We ran PBEsol on Pd2AuInSn (P3m1, no. 156) (remark: without LO-TO splitting) and found that its top zone-centre optical mode is 212 cm-1.

When ZnAu2Sn (Pm, no. 6) is calculated with r2SCAN, the average of the 7 shortest interatomic distances from the Zn site is 2.844 angstrom.

We ran rVV10 on Pt2Se3Te (P3m1) (at 0.5 GPa) and found that its mean density of states in a window of roughly ±0.2 eV centred on EF is 0.323 states/eV per atom.

We ran r2SCAN on MgBe2Sb2 (P-3m1) and found that its volume is 20.3 Å³/atom.